Compound & Symmetry & Case & Theory & Migration barrier for interstitial He along the easiest path [eV] \\
\hline
SrNi7Al8 & R3m & ion: He, by: interstitial, directions: 1 & r2SCAN (on a learned potential's structures, which DFT didn't relax again where its forces were small, with any size correction from that potential's own relaxations) & 1.20 \\
SrBe3O4 & P6322, no. 182 & ion: He, by: interstitial, directions: 1 & r2SCAN (on a learned potential's structures, which DFT didn't relax again where its forces were small, with any size correction from that potential's own relaxations) & 1.94 \\